1. ordinary Si-Si bond close to the interface of SiO$_{2}$ with Si$_{0.75}$Ge$_{0.25}$(001) coherently strained to Si, 1.6 Å into the Si0.75Ge0.25 from interface 1, total charge 0, reaction: among the atoms of Si-Si + H2O, a step that breaks Si-Si and O-H and forms Si-O, Si-H and Si-O: RPBE + transition-state theory with a kT/h prefactor (remark: one path at one site in one model; a more direct path may be much lower; not checked against measurements) decadic logarithm of the forward rate constant in 1/s, corrected for zero-point energy, at 125 °C -13.8, decadic logarithm of the forward rate constant in 1/s, corrected for zero-point energy, at 400 °C -2.6, log10(k$_{reverse}$ [s⁻¹]) at 125 °C, incl. ZPE -9.7, log10(k$_{reverse}$ [s⁻¹]) at 400 °C, incl. ZPE -0.2